First-principles data

With HSE06, we obtain for a (001) slab of Fe$_{2}$Pd$_{5}$ in C2/c (film thickness 10.5 Å) (remark: doubtful: it includes the strain energy of another functional's geometry) a surface formation energy of 1.58 J/m^2.

With HSE06, we obtain for a (101) slab of YAg$_{8}$ in I4/mmm (film thickness 7.6 Å) (remark: doubtful: it includes the strain energy of another functional's geometry) a surface formation energy of 0.89 J/m^2.

With PBEsol, we obtain for a (010) slab of TiAl$_{2}$ in Pmmn (film thickness 9.4 Å) a surface formation energy of 1.67 J/m^2.

With PBEsol, we obtain for a (110) slab of BaCaZn in P4/mmm (film thickness 8.2 Å) a surface formation energy of 0.49 J/m^2.

With HISS, we obtain for the (110) surface of PtNi4 in I4/m (4.0 Å film) (remark: doubtful: it includes the strain energy of another functional's geometry) a surface formation energy of 1.49 J/m^2.

With HSE06, we obtain for a (010) slab of ordered Sr$_{0.5}$Ca$_{0.5}$O$_{2}$ in C2/m (film thickness 4.7 Å) a surface formation energy of 0.60 J/m^2.

Calculations on a (001) slab of Mn$_{6}$Co$_{5}$Pt in Immm (film thickness 18.2 Å) with HSE06 (remark: doubtful: it includes the strain energy of another functional's geometry) yield a surface formation energy of 1.40 J/m^2.

Calculations on a (10-10) slab of Hf$_{6}$GaP$_{2}$ in P-62m (film thickness 12.3 Å) with HISS (remark: doubtful: it includes the strain energy of another functional's geometry) yield a surface formation energy of 1.96 J/m^2.

Calculations on a (010) slab of In$_{3}$AsSb$_{2}$ in Cmc2$_{1}$ (film thickness 9.3 Å) with PET-OMat-S (machine-learned potential) yield a surface formation energy of 0.21 J/m^2.

With vdW-DF3-opt1, we obtain for a (010) slab of HfRhAl in Pnma (film thickness 8.5 Å) (remark: doubtful: it includes the strain energy of another functional's geometry) a surface formation energy of 2.07 J/m^2.

Calculations on a (11-20) slab of Li$_{2}$TeF$_{6}$ in P-31m (film thickness 10.1 Å) with PBEsol yield a surface formation energy of 0.27 J/m^2.

Calculations on a (100) slab of ZrPd$_{2}$Cu in Pmmn (film thickness 4.6 Å) with r2SCAN+SOC (remark: doubtful: it includes the strain energy of another functional's geometry) yield a surface formation energy of 1.57 J/m^2.

With HSE06, we obtain for a (010) slab of IrIn$_{2}$BiO$_{8}$ in Cmmm (film thickness 6.9 Å) (remark: not the ground state) a surface formation energy of 0.46 J/m^2.

Calculations on a (100) slab of EuHBr (europium hydride bromide) in P4/nmm (film thickness 6.1 Å) with SevenNet-0 (machine-learned potential) yield a surface formation energy of 0.41 J/m^2.

Calculations on the (010) surface of Sc4CP2 in Pbam (5.2 Å film) with vdW-DF3-opt2 (remark: doubtful: it includes the strain energy of another functional's geometry) yield a surface formation energy of 1.85 J/m^2.

Calculations on the (101) surface of Y5Ru4Ga in P4/mmm (13.3 Å film) with PBEsol yield a surface formation energy of 1.84 J/m^2.

With PBEsol, we obtain for a (110) slab of half-Heusler VRuSb (film thickness 8.4 Å) a surface formation energy of 1.89 J/m^2.

Calculations on the (11-20) surface of Rb2RhF6 in P-3m1 (11.8 Å film) with HSE06 (remark: doubtful: it includes the strain energy of another functional's geometry) yield a surface formation energy of 0.31 J/m^2.

Calculations on a (001) slab of NbSn$_{2}$ in I4/mmm (film thickness 18.5 Å) with r2SCAN+D3(BJ)-ATM yield a surface formation energy of 1.24 J/m^2.

With PBEsol, we obtain for a (001) slab of orthorhombic TlO$_{4}$Cl in Pnma (film thickness 11.2 Å) a surface formation energy of 0.08 J/m^2.

Calculations on the (100) surface of arsenopyrite-type RhP2 in P21/c (5.3 Å film) with optB88-vdW (remark: doubtful: it includes the strain energy of another functional's geometry) yield a surface formation energy of 1.33 J/m^2.

Calculations on a (001) slab of alpha-sodium metavanadate in C2/c (film thickness 11.1 Å) with r2SCAN yield a surface formation energy of 0.55 J/m^2.

With LDA, we obtain for a (100) slab of NbW$_{4}$Mo in C2/m (film thickness 15.5 Å) (remark: doubtful: it includes the strain energy of another functional's geometry) a surface formation energy of 3.78 J/m^2.

Calculations on a (001) slab of Sc$_{6}$Ru$_{5}$Sn in Immm (film thickness 13.5 Å) with HSE06 (remark: doubtful: it includes the strain energy of another functional's geometry) yield a surface formation energy of 2.35 J/m^2.